We ran r2SCAN on HSE06 geometries on Mg on C's site next to a vacancy of C in C in Fd-3m (charge -1, spin 3/2, about C2h symmetry, nucleus: C with 4 C at 1.50 to 1.55 Å, 1.5 Å from the atom with the most spin, mean of 4 alike) (remark: the ground state is unsure; in a test radical the isotropic part was over 25% off the all-electron value) and found that its ¹³C Fermi contact term a is -4.13 MHz and its ¹³C anisotropic hyperfine parameter b (A∥ = a + 2b) is 0.66 MHz.
We ran HSE06 hybrid DFT on a vanadium substitutional on Si adjacent to a Sc substitutional on Si in 4H-silicon carbide (4H polytype, charge +1, spin 1/2, on the quasi-cubic site of Si and the quasi-cubic site of Si, about C1 symmetry, nucleus: C with 3 Si at 1.86 to 1.88 Å and 1 Sc at 2.17 Å, with the most spin) and found that its ¹³C Fermi contact term a is 58.0 MHz, its ¹³C anisotropic hyperfine parameter b (A∥ = a + 2b) is 53.2 MHz, its site spin magnetisation (Voronoi-cell integration) is 0.563 electrons, its s-projected spin magnetization within the atom's PAW sphere is 0.018 electrons and its site-projected net spin of p character (PAW sphere) is 0.301 electrons.